Calculated properties

OH-terminated amorphous SiO2 (4.1 OH/nm²), reaction O-H* + SiMe3(NMe2) → O-SiMe2(NMe2)* + CH4 (first ligand exchange), 1.45 nm² surface cell by ωB97M-V//r²SCAN+rVV10 (remark: not checked against measurements; one patch of a glass that a learned potential made) -> adsorption energy before reaction (negative if bound) -1.08 eV, energy of the separated products relative to the separated reactants -1.89 eV, energy of reaction from isolated reactants to isolated products, at the best site identified -2.13 eV, reaction energy excluding product desorption (separated reactants to adsorbed products) -2.11 eV, product desorption energy 0.22 eV